First-principles data

When Zn2SnO4 (P4122) with Ti at 1.5×10²¹ cm⁻³ on 6.25% of Zn sites (neutral dopant in a periodic supercell, site coordinated by 6 O, undoped r2SCAN lattice parameters, site symmetry 2, without SOC) is calculated with HSE06 on r²SCAN geometries (remark: not checked against measurements), the EF − EC (undoped host with the same number of electrons in jellium) is 1.439 eV.
When Pb on Mg's site in MgO (space group Fm-3m) (charge +1, spin 1/2, about Oh symmetry, nucleus: Mg with 6 O at 2.06 to 2.16 Å, 3.06 Å from the atom with the most spin, mean of 12 alike) is calculated with r²SCAN on HSE06 geometries (remark: the isotropic part lacks core polarization), the isotropic HFCC of magnesium-25 is 0.60 MHz and the ²⁵Mg axial hyperfine parameter b (A∥ = a + 2b) is -0.06 MHz.
We ran DD-r²SCAN on O_N-N_O in disilicon dinitride oxide (space group Cmc21) (lowest-energy configuration for each charge state) (remark: the supercell may bias an open shell's anisotropy; not checked against measurements) and found that its strain derivative of the defect formation energy, dE_f/dε, for biaxial tension in the (001) plane, q = +1, EF at the VBM is -2 meV/% and its rate of change of formation energy with axial tensile strain, stress applied along [100] only, charge +1, electron chemical potential at the valence band maximum is -9 meV/%.
When N on O's site in anatase TiO2 (space group I41/amd) (net spin 1 μB at charge +6 and 0 μB at charge +5, in a metastable form at charge +5) is calculated with HISS (remark: it has rearranged away from the named sites; one charge is never the lowest (negative U); an unsure charge correction; such values missed their lab check), the energy released on relaxing charge state +6 from the equilibrium geometry of charge state +5 to its own is 1.87 eV, the Huang–Rhys S of the final charge state +6 after a vertical transition at the geometry of charge state +5 is 61, the effective phonon energy ħΩ in charge state +6, along the +6/+5 configuration coordinate is 28 meV, the energy released on relaxing charge state +5 from the equilibrium geometry of charge state +6 to its own is 2.01 eV, the Huang–Rhys S of the final charge state +5 after a vertical transition at the geometry of charge state +6 is 54 and the effective phonon energy ħΩ in charge state +5, along the +6/+5 configuration coordinate is 35 meV.